Calculated properties

the gas-phase ligand exchange NbI5 + Al(C2H5)3 → Nb(C2H5)I4 + Al(C2H5)2I by PBE0-D3(BJ) on a saddle from the learned potential OrbMol-v2 (remark: not checked against measurements; DFT didn't confirm this saddle) → Eel(TS) − Eel(separated reactants) for singlet step 2 of 2 -69.1 kJ mol⁻¹